First-principles data

Task: estimate the HSE06 result for an O vacancy near the amorphous-Al2O3/bixbyite-In2O3(001) interface (2.4 Å into the bixbyite In2O3 from interface 1, at a site bonded to 4 In) (remark: one site in one model; this method missed its lab check).
Answer: isotropic HFCC (115In) of the atom with the largest spin population, charge state +1 1381.9 MHz

Q: What does HSE06 give for interstitial hydrogen near the interface between amorphous HfO2 and the underlying amorphous InGaZnO4 (5.4 Å into the amorphous InGaZnO4 from interface 2, bonded to 1 O at charge +1, bonded to 1 O at charge -1) (remark: one site in one model; the H stays a proton, with its electrons on the stack's own atoms; this method missed its lab check)?
A: The isotropic HFCC (115In) of the atom with the largest spin population, charge state 0 is 5734.5 MHz.

Task: estimate the HSE06 result for an O vacancy with added H near the interface of amorphous SiO2 on amorphous InGaZnO4 (model 2) (3.4 Å into the amorphous InGaZnO4 from interface 2) (remark: one site in one model; the passivant doesn't stay bonded at the defect; this method missed its lab check).
Answer: isotropic HFCC (115In) of the atom with the largest spin population, charge state +2 5440.8 MHz

Task: estimate the HSE06 result for an As vacancy near the interface of Al2O3 on cation-terminated In0.5Ga0.5As(001) (1.9 Å into the In0.5Ga0.5As from interface 2, the lower cation-terminated (001) face of In0.5Ga0.5As against Al2O3, at a site bonded to 2 Ga + 2 In) (remark: one site in one model; this method missed its lab check).
Answer: isotropic HFCC (115In) of the atom with the largest spin population, charge state 0 2685.9 MHz

Q: What does HSE06 give for an O vacancy with added 2 H near the interface of amorphous HfO2 on amorphous InGaZn4O7 (0.9 Å into the amorphous InGaZn4O7 from interface 2) (remark: one site in one model; the passivant doesn't stay bonded at the defect; the defect moves or rebonds away from this site; its depth differs with its charge; this method missed its lab check)?
A: The isotropic HFCC (115In) of the atom with the largest spin population, charge state +3 is 3483.3 MHz.

Task: estimate the HSE06 result for O vacancy with 2 added H atoms near the amorphous Al2O3/amorphous InGaZn4O7 interface (6.4 Å into the amorphous InGaZn4O7 from interface 1) (remark: one site in one model; this method missed its lab check).
Answer: isotropic HFCC (115In) of the atom with the largest spin population, charge state +1 3831.3 MHz

Task: estimate the HSE06 result for missing O atom near the interface of amorphous Al2O3 with amorphous InGaZnO4 (1.5 Å into the amorphous InGaZnO4 from interface 1, at a site bonded to 1 Ga + 2 In) (remark: one site in one model; the carrier is trapped on other atoms nearby; this method missed its lab check).
Answer: isotropic HFCC (115In) of the atom with the largest spin population, charge state +1 6196.1 MHz